{"compound": "gas-phase ionizing electron–HfCl3(NC4H8) collision yielding HfCl3 + NC4H8⁺ + 2e (fragment ion rearranged)", "system": "ligand: pyrrolidino", "method": "r2SCAN-D4//ωB97X-D3(BJ)", "remark": "not checked against measurements", "thermochemical threshold energy at 0 K [eV]": 9.38}
{"compound": "gas-phase dissociative ionization e⁻ + MoMeF4 → MoMeF3 + F⁺ + 2 e⁻", "method": "PBE0-D3(BJ)//ωB97X-D3(BJ)", "remark": "not checked against measurements", "thermochemical threshold energy at 0 K [eV]": 21.43}
{"compound": "the gas-phase dissociative electron attachment e⁻ + MoF5(NHMe) → MoF4(NHMe)⁻ + F", "method": "r2SCAN-D4//ωB97X-D3(BJ)", "remark": "not checked against measurements", "thermochemical threshold energy at 0 K [eV]": 1.64}
{"compound": "gas-phase dissociative electron attachment e⁻ + Ir(NMe2) → Ir + NMe2⁻", "method": "B2GP-PLYP-D3(BJ)//ωB97X-D3(BJ)", "remark": "not checked against measurements", "thermochemical threshold energy at 0 K [eV]": 2.48}
{"compound": "gas-phase electron-impact dissociative ionization e + TaCl5(CO) → TaCl4(CO)⁺ + Cl + 2e", "method": "r2SCAN-D4//ωB97X-D3(BJ)", "remark": "not checked against measurements", "thermochemical threshold energy at 0 K [eV]": 10.79}
{"compound": "the gas-phase dissociative ionization e⁻ + ScCl3(PH3) → ScCl3⁺ + PH3 + 2 e⁻", "method": "B2GP-PLYP-D3(BJ)//ωB97X-D3(BJ)", "remark": "not checked against measurements", "thermochemical threshold energy at 0 K [eV]": 11.98}
{"compound": "the gas-phase dissociative ionization e⁻ + SnCl2(NH2) → SnCl2 + NH2⁺ + 2 e⁻", "method": "r2SCAN-D4//ωB97X-D3(BJ)", "remark": "not checked against measurements", "thermochemical threshold energy at 0 K [eV]": 12.39}
{"compound": "dissociative attachment of a free electron to an isolated BiF molecule producing Bi and F⁻", "method": "CCSD(T)//ωB97X-D3(BJ)", "remark": "not checked against measurements", "thermochemical threshold energy at 0 K [eV]": 0.51}
{"compound": "gas-phase negative ion formation via e⁻ + TiH2 → TiH⁻ + H", "method": "ωB97M-V//ωB97X-D3(BJ)", "remark": "not checked against measurements", "thermochemical threshold energy at 0 K [eV]": 2.07}
{"compound": "the gas-phase dissociative ionization e⁻ + SnHMe → SnMe⁺ + H + 2 e⁻", "method": "ωB97M-V//ωB97X-D3(BJ)", "remark": "not checked against measurements", "thermochemical threshold energy at 0 K [eV]": 9.32}
{"compound": "ionizing collision of an electron with a free SiCl(NCO) molecule producing Si(NCO) + Cl⁺ + 2e", "method": "CCSD(T)//ωB97X-D3(BJ)", "remark": "not checked against measurements", "thermochemical threshold energy at 0 K [eV]": 17.32}
{"compound": "gas-phase dipolar dissociation e⁻ + RuCl(CO)4 → RuCl(CO)3⁻ + CO⁺ + e⁻", "method": "r2SCAN-D4//ωB97X-D3(BJ)", "remark": "not checked against measurements", "thermochemical threshold energy at 0 K [eV]": 12.13}
{"compound": "the gas-phase dissociative electron attachment e⁻ + GaCl2(OH) → GaCl2⁻ + OH", "method": "ωB97M-V//ωB97X-D3(BJ)", "remark": "not checked against measurements", "thermochemical threshold energy at 0 K [eV]": 1.07}
{"compound": "the gas-phase dissociative ionization e⁻ + GeHMeCl2 → GeMeCl2⁺ + H + 2 e⁻", "method": "CCSD(T)//ωB97X-D3(BJ)", "remark": "not checked against measurements", "thermochemical threshold energy at 0 K [eV]": 11.13}
{"compound": "the gas-phase dissociative electron attachment e⁻ + PtO2 → PtO⁻ + O", "method": "ωB97M-V//ωB97X-D3(BJ)", "remark": "not checked against measurements; unsure, as CCSD(T) disagrees", "thermochemical threshold energy at 0 K [eV]": 2.23}
{"compound": "gas-phase dissociative ionization e⁻ + AlH2(OSiMe3) → AlH(OSiMe3) + H⁺ + 2 e⁻", "method": "CCSD(T)//ωB97X-D3(BJ)", "remark": "not checked against measurements", "thermochemical threshold energy at 0 K [eV]": 17.20}